Calculations on Al(CH3CH(CH2)CH3)2(N(CH3)2) adsorbed on Al-terminated D023-ZrAl3(110) with detailed balance with unit sticking on optB88-vdW//rev-vdW-DF2 (remark: the same calculation in rev-vdW-DF2 missed its lab check on binding energies; some starts fell apart, so it may be short-lived) yield a common logarithm of the desorption rate coefficient k_des in s⁻¹ at 200 °C of -2.6, a common logarithm of the desorption rate coefficient k_des in s⁻¹ at 300 °C of 1.2 and a common logarithm of the desorption rate coefficient k_des in s⁻¹ at 400 °C of 3.9.